First-principles data

DFT (PBEsol) predicts that tetragonal indium gallium sulfide (In3GaS4) in I-42m has a calculated bandgap of 0.00 eV.
DFT (PBE) gives cubic cadmium titanium oxide (CdTiO3) in Pm-3m (in the CdZrO3 lattice) a calculated bandgap of 0.00 eV. Experiment gives unstrained CdTiO3 (phase not stated) a band gap of 2.8 eV.
DFT (r2SCAN) gives zincblende SnC a calculated bandgap of 1.05 eV.
HSE06@PBE gives orthorhombic Ga2PSb in Pmm2 a calculated bandgap of 0.85 eV.